{"formula": "Au4In3Sb", "sg": "Pmm2", "xc": "DFT (r2SCAN)", "a-axis length [Å]": 3.895, "unit-cell parameter b [Å]": 4.144, "cell parameter along the c axis [Å]": 10.66}
{"formula": "MgGa2SiN4", "sg": "I-42m", "case": "Ge at the Ga position (Ge_Ga), sublattice concentration 1/10", "xc": "DFT (r2SCAN)", "a-axis length [Å]": 4.553, "cell parameter along the c axis [Å]": 8.521, "mean dopant-site bond length (CN = 4) [Å]": 1.912, "volumetric strain based on volume per atom [%]": 0.861}
{"formula": "orthorhombic SiSe2", "sg": "Ibam", "case": "Be at the Si position (Be_Si), sublattice concentration 1/12", "xc": "r2SCAN+D3(BJ)", "a-axis length [Å]": 5.633, "unit-cell parameter b [Å]": 10.10, "cell parameter along the c axis [Å]": 5.793, "mean dopant-site bond length (CN = 4) [Å]": 2.235, "volumetric strain based on volume per atom [%]": -2.037}
{"formula": "BeCdSe2", "sg": "Pmn21", "case": "Au substituting for Be, 1 in 8", "xc": "DFT (r2SCAN)", "a-axis length [Å]": 3.977, "unit-cell parameter b [Å]": 8.126, "cell parameter along the c axis [Å]": 5.650, "mean dopant-site bond length (CN = 4) [Å]": 2.577, "volumetric strain based on volume per atom [%]": 2.441}
{"formula": "zinc-blende ScN", "observed": "ScN (cubic, Fm-3m): density = 4.21 g/cm³ (theoretical density)", "xc": "hybrid DFT (HSE06)", "a-axis length [Å]": 4.864, "density ρ [g/cm^3]": 3.404, "avg. NN distance rNN [Å]": 2.106, "mean nearest-neighbour (NN) distance of scandium for a coordination number of 4 [Å]": 2.106}
{"formula": "CaAl2O4", "sg": "P21/m", "case": "Cd substituting for Ca, 1 in 4", "xc": "hybrid DFT (HSE06)", "a-axis length [Å]": 5.548, "unit-cell parameter b [Å]": 3.754, "cell parameter along the c axis [Å]": 7.046, "mean dopant-site bond length (CN = 7) [Å]": 2.427, "volumetric strain based on volume per atom [%]": -0.318}
{"formula": "Mo2BC", "sg": "Cmcm", "case": "N substituting for C, 1 in 8", "xc": "DFT (r2SCAN)", "a-axis length [Å]": 3.103, "unit-cell parameter b [Å]": 17.35, "cell parameter along the c axis [Å]": 3.067, "mean dopant-site bond length (CN = 6) [Å]": 2.215, "volumetric strain based on volume per atom [%]": -0.086}
{"formula": "Fe2Pt3", "sg": "Fdd2", "xc": "DFT (r2SCAN)", "a-axis length [Å]": 9.357, "unit-cell parameter b [Å]": 13.03, "cell parameter along the c axis [Å]": 4.748, "density ρ [g/cm^3]": 15.99, "avg. NN distance rNN [Å]": 2.568, "shortest nearest-neighbor distance [Å]": 2.561}
{"formula": "CoNi2", "sg": "P-3m1", "xc": "DFT (PBEsol)", "a-axis length [Å]": 2.452, "cell parameter along the c axis [Å]": 6.021, "density ρ [g/cm^3]": 9.339, "avg. NN distance rNN [Å]": 2.447, "shortest nearest-neighbor distance [Å]": 2.447}
{"formula": "PdSeS", "sg": "P3m1", "case": "P at the S position (P_S), sublattice concentration 1/9", "xc": "r2SCAN+D3(BJ)", "a-axis length [Å]": 3.655, "cell parameter along the c axis [Å]": 4.708, "mean dopant-site bond length (CN = 3) [Å]": 2.458, "volumetric strain based on volume per atom [%]": -1.673}
{"formula": "Co4Cu", "case": "(110) surface slab, slab thickness ca. 12 Å, Miller indices {210} referred to the underlying cubic lattice", "xc": "DFT (PBEsol)", "a-axis length [Å]": 3.496, "unit-cell parameter b [Å]": 7.775, "avg. NN distance rNN [Å]": 2.389, "out-of-plane distance between the outermost atoms [Å]": 10.64}
{"formula": "LaY3Po4", "sg": "Pm-3m", "xc": "DFT (r2SCAN)", "a-axis length [Å]": 6.425}